Computed values

| crystal | case | functional | remark | ¹⁷O quadrupolar coupling constant C_Q [MHz] |
|---|---|---|---|---|
| amorphous InGaZnO4 cooled from the melt at 270 K/ps | O atom (bonded to 1 In and 2 Ga; 3.91 Å from the defect) at interstitial H (charge -1; as H on metal; nearest metals Ga at 1.7 Å, In at 2.0 Å, In at 2.7 Å, Ga at 3.1 Å and Ga at 3.1 Å) | LAK on r²SCAN geometries | such values missed their lab check; a learned potential made the glass; usually not the lowest form at this charge | 5.46 |